Calculated properties

| Formula | Symmetry | System | Method | Remark | Result |
|---|---|---|---|---|---|
| triclinic lutetium pyrogermanate (Lu₂Ge₂O₇) | P-1 | nitrogen replacing oxygen (NO), site 2i at 0.04 0.9 0.64 | r²SCAN with HSE06 band edges | - | 0–0 transition energy for electron capture starting from charge state 0 3.16 eV; reorganization energy for electron capture by the q = 0 defect 1.46 eV; mean phonon energy Eph for capture of an electron by the 0 charge state 52 meV; Huang–Rhys factor (lower bound) for electron capture in the 0 charge state 27.8; classical barrier height Eb for radiationless electron capture at defect charge 0 0.50 eV; free-to-bound emission peak (radiative electron capture, initial q = 0) 1.70 eV |
| rhombohedral cesium lithium scandium chloride Cs₂LiScCl₆ | R-3m | lithium vacancy (VLi) | r²SCAN+rVV10 with HSE06 band edges | further charges may be stable | 0–0 transition energy for electron capture starting from charge state 0 3.98 eV; reorganization energy for electron capture by the q = 0 defect 1.66 eV; mean phonon energy Eph for capture of an electron by the 0 charge state 28 meV; Huang–Rhys factor (lower bound) for electron capture in the 0 charge state 60.0; classical barrier height Eb for radiationless electron capture at defect charge 0 0.81 eV; free-to-bound emission peak (radiative electron capture, initial q = 0) 2.32 eV |
| cubic ordered Ge₀.₁₂₅Si₀.₈₇₅ | P-43m | hydrogen interstitial (Hᵢ) | r²SCAN with HSE06 band edges | - | ZPL position for hole capture by a center of charge -1 0.55 eV; relaxation energy for hole capture in charge state -1 0.41 eV |
| Si2(CN2)N2 | Aea2 | Si vacancy | r²SCAN with HSE06 band edges | - | ZPL position for hole capture by a center of charge -1 2.92 eV; relaxation energy for hole capture in charge state -1 1.05 eV; mean phonon energy ħω for hole capture at q = -1 94 meV; ΔEb (classical, nonradiative hole capture, q = -1) 0.84 eV; luminescence band maximum for radiative capture of a hole by the defect with charge -1 1.87 eV; full width at half maximum of the emission band at room temperature for hole capture at charge -1 0.76 eV |